antipolar orthorhombic (Pbca) Hf0.5Zr0.5O2 with Ba on 6.25% of the cation sites and compensating vacancies on 3.12% of the O sites, clamped to the polar phase's (001) plane at 0% biaxial strain, in its own lowest orientation, one quasi-random Hf15Zr15Ba2O62 cell by HSE06 on r²SCAN+rVV10 geometries (remark: not checked against measurements) -> calculated band-gap energy (counting any defect levels) 5.50 eV
bare GaAs(110), C atom (bonded to 2 H, C and Al, and to Ga of the surface) of intact adsorbed AlEt3, coverage 0.74 per nm² by r²SCAN+rVV10 (remark: partly dissociated, with a bond stretched by over 18%) -> length of the C–H bond 1.10 angstrom, interatomic distance between bonded C atoms 1.53 angstrom, length of the C–Al bond 2.32 angstrom, C–Ga(surf) bond length 2.07 angstrom, z − z(top heavy atom of the adsorbate-free surface) 1.3 angstrom
α-Al2O3(0001) bearing 15.3 bridging OH per nm² (hydroxylated), reaction O-H* + ZrI4 → O-ZrI3* + HI (first ligand exchange), periodic cell with a 1.37 nm² cross section by rev-vdW-DF2//r²SCAN+rVV10 (remark: not checked against measurements) -> pre-reaction adsorption energy (negative = energetically favorable) -2.65 eV, reaction energy from separated reactants to separated products -1.26 eV, E_rxn at the preferred site among those considered (non-interacting reactants to non-interacting products) -1.87 eV, reaction energy from isolated reactants to adsorbed products (before desorption) -1.73 eV, desorption energy E_des of the gaseous product 0.47 eV
gas-phase ion-pair formation e⁻ + MnCp(CO)2(PF3) → Mn(CO)2(PF3)⁺ + Cp⁻ + e⁻ by r²SCAN-D4//ωB97X-D3(BJ) (remark: not checked against measurements; the double hybrid and the other functionals disagree) -> minimum energy thermochemically required for the reaction at 0 K 10.45 eV